At the r²SCAN+rVV10 level, C8H5NO2 in P-1 shows a bandgap pressure coefficient α_P of -62.6 meV/GPa, a theoretical volume deformation potential of the band gap a_V of 0.87 eV, a theoretical volume deformation potential of the minimum direct band gap of 0.86 eV and a K of 13.9 GPa.